{"compound": "amorphous InGaZnO4", "system": "Zn atom (neighbours O at 2.01, 2.03, 2.06 and 2.09 Å; H at 1.90 Å; nearest metal Zn at 2.86 Å; 1.9 Å from the defect) at an O vacancy holding one H (charge +1; as H on metal; the missing O was bonded to 1 In, 2 Ga and 1 Zn; nearest metals Zn at 2.0 Å, Ga at 2.2 Å, In at 2.3 Å, Zn at 3.3 Å and Ga at 3.4 Å)", "method": "HSE06 ΔSCF on r²SCAN geometries", "remark": "not checked against measurements; a learned potential made the glass; includes a lasting rearrangement of the glass; without the cell's charged background, about 0.2 eV higher per unit of positive charge", "Zn 2p chemical shift in binding energy, referenced to the average of all Zn sites in the defect-free film [eV]": -0.24}